r2SCAN+rVV10 run on amorphous Si65Y27Al8 oxide (remark: a learned potential made the glass; this method failed its lab check; its conductivities tend to be low) finished: vibrational thermal conductivity at 100 K in the Allen–Feldman model = 0.397 W/m-K, vibrational thermal conductivity at 150 K in the Allen–Feldman model = 0.535 W/m-K, vibrational thermal conductivity at 200 K in the Allen–Feldman model = 0.630 W/m-K, vibrational thermal conductivity at 250 K in the Allen–Feldman model = 0.698 W/m-K, vibrational thermal conductivity at 400 K in the Allen–Feldman model = 0.819 W/m-K, vibrational thermal conductivity at 500 K in the Allen–Feldman model = 0.864 W/m-K
r2SCAN+rVV10 run on amorphous In50Mg30W20 oxide (remark: a learned potential made the glass) finished: average Born effective charge of In = 3.28 e, average Born effective charge of Mg = 2.20 e, average Born effective charge of O = -2.02 e, average Born effective charge of W = 5.32 e